Calculated properties

PBEsol gives tetragonal Ca2 H1 P2 Ti2 in I4/mmm an ω_log of 26.6 meV and a λep⟨(ħω)²⟩ of 309 meV². PBEsol gives cubic intermetallic LiRuAl₂ in Fm-3m an ω_log of 18.8 meV, an intrinsic London penetration depth of 36 nm, a ξ0 (clean limit) of 3061 nm and a λep⟨(ħω)²⟩ of 242 meV². PBEsol predicts that hexagonal LaRhP (lanthanum rhodium phosphide) in P-6m2 has an ω_log of 10.5 meV, an intrinsic London penetration depth of 69 nm, a ξ0 (clean limit) of 22 nm, a superconducting gap variation over the Fermi surface of 36 % and a λep⟨(ħω)²⟩ of 257 meV². PBEsol gives LiCaAuSn in F-43m an ω_log of 9.7 meV and a λep⟨(ħω)²⟩ of 28 meV². PBEsol gives NaLiAgSn in F-43m an ω_log of 12.1 meV and a λep⟨(ħω)²⟩ of 113 meV². PBEsol predicts that Li3Be2GeSi in R3m has an ω_log of 22.4 meV, an intrinsic London penetration depth of 56 nm, a ξ0 (clean limit) of 183 nm, a superconducting gap variation over the Fermi surface of 37 % and a λep⟨(ħω)²⟩ of 553 meV². PBEsol gives cubic PdGaSb (palladium gallium antimonide) in F-43m an ω_log of 8.1 meV, an intrinsic London penetration depth of 40 nm, a ξ0 (clean limit) of 782 nm, a superconducting gap variation over the Fermi surface of 28 % and a λep⟨(ħω)²⟩ of 71 meV². PBEsol gives L12 YPt₃ an ω_log of 12.0 meV and a λep⟨(ħω)²⟩ of 51 meV². PBEsol predicts that tetragonal intermetallic Mg₂HfTl in P4/mmm has an ω_log of 11.3 meV and a λep⟨(ħω)²⟩ of 60 meV². PBEsol predicts that LiIrGa2 in Fm-3m has an ω_log of 9.3 meV, an intrinsic London penetration depth of 36 nm, a ξ0 (clean limit) of 171 nm, a superconducting gap variation over the Fermi surface of 35 %, a λep⟨(ħω)²⟩ of 165 meV² and a thermodynamic critical field Hc at 0 K of 41 mT. PBEsol gives LaThPt2Si2 in P-6m2 an ω_log of 9.5 meV, an intrinsic London penetration depth of 75 nm, a ξ0 (clean limit) of 44 nm, a superconducting gap variation over the Fermi surface of 41 % and a λep⟨(ħω)²⟩ of 192 meV². PBEsol gives cubic intermetallic NaAg₂ in Fd-3m an ω_log of 9.9 meV and a λep⟨(ħω)²⟩ of 28 meV². PBEsol gives Cu2ScS4 in P-3m1 an ω_log of 18.6 meV and a λep⟨(ħω)²⟩ of 122 meV². PBEsol predicts that orthorhombic perovskite SrNbO₃ has an ω_log of 31.9 meV and a λep⟨(ħω)²⟩ of 493 meV². PBEsol predicts that LiAl7 in Fm-3m has an ω_log of 25.6 meV, an intrinsic London penetration depth of 26 nm, a ξ0 (clean limit) of 1680 nm and a λep⟨(ħω)²⟩ of 352 meV². r2SCAN gives RaNbO3 in Pm-3m an ω_log of 37.5 meV and an electron–phonon coupling constant times mean square phonon energy in r2SCAN of 449 meV².